{"formula": "YNbSe4", "sg": "P-6m2", "xc": "PBE+D3(BJ)", "unit-cell parameter a [Å]": 3.563, "c [Å]": 13.01}
{"formula": "CdZnSe2", "sg": "P3m1", "case": "(11-20) surface, 10.3 Å film", "xc": "PBEsol+D3(BJ)", "remark": "doubtful: it includes the strain energy of another functional's geometry", "specific surface energy [J m-2]": 0.52}
{"formula": "L12 Fe3Ni", "sg": "Pm-3m", "xc": "revPBE", "remark": "doubtful", "average Fermi velocity [10⁵ m/s]": 2.591}
{"formula": "orthorhombic AuRbO2", "sg": "Cmcm, #63", "case": "(100) slab, slab thickness = 7.1 Å", "xc": "HSE06@PBE", "IP [eV]": 4.90}
{"formula": "CuTe", "case": "phosphorus incorporated on the tellurium sublattice in a sheet, 25% P-doped", "xc": "rev-vdW-DF2", "remark": "doubtful", "electronic DOS in a window of about ±0.4 eV centered on the Fermi energy [states/eV per atom]": 0.378}
{"formula": "trigonal Mg3SSeTe", "sg": "P3m1, #156", "case": "(11-20) slab, slab thickness = 4.3 Å", "xc": "PBE", "mean nearest-neighbor separation [Å]": 2.484, "film thickness (nucleus to nucleus) [Å]": 3.083, "min. internuclear distance [Å]": 2.377}
{"formula": "monoclinic CoFeLi2O4", "sg": "C2/m, #12", "case": "(010) slab, slab thickness = 5.6 Å", "xc": "PBEsol", "specific surface energy [J m-2]": 1.62}
{"formula": "orthorhombic NbTi4N5", "sg": "Immm, #71", "case": "(001) slab, slab thickness = 22.6 Å", "xc": "PBEsol", "mean nearest-neighbor separation [Å]": 2.070, "film thickness (nucleus to nucleus) [Å]": 21.01, "min. internuclear distance [Å]": 1.942}